The band of the La-O stretch of O bonded to Hf and La (mixed with the skeletal bend at Hf bonded to three N and O; 2 modes per cell) at the reacting site after the step La-O-H* + Hf(NMe2)4 → La-O-Hf(NMe2)3* + HNMe2 (earlier: LaCp3 binds at O-H and loses Cp as CpH, then H2O replaces the grafted group's Cp with OH, releasing CpH (twice)) on α-cristobalite SiO2(101) with a single-silanol density of 4.9 nm⁻² (cell area 1.6 nm²) was studied in r2SCAN+rVV10 (remark: such values missed their lab check in r2SCAN+rVV10; other bonds also changed, which the equation doesn't show; the product may have lower forms; less sure, as it couples to atoms that were held), where its intensity-weighted average harmonic wavenumber equals 434 cm⁻¹ and its ω_harm (D in place of H) equals 391 cm⁻¹.